DFT results

r²SCAN gives the (100) surface of Mn$_{4}$Ir$_{2}$Zn$_{2}$C (manganese iridium zinc carbide) [P4/mmm] a surface energy of 1.9 J/m².
r²SCAN predicts that AlNbO$_{3}$ (aluminum niobium oxide) [P-1] has a largest atomic moment of 0.26 μB, a magnetisation of 0.00 T and a lead of parallel spins over the best other order of -40 meV per magnetic atom.
r²SCAN gives Sr$_{3}$IrO$_{5}$ (strontium iridium oxide) [Pcca] a density of 6.69 g/cm³, an energy above competing phases of 29 meV/atom and a cohesive energy of 5.32 eV/atom.
r2SCAN+U gives YCrSbO$_{6}$ [Cc] a bulk modulus of 161 GPa.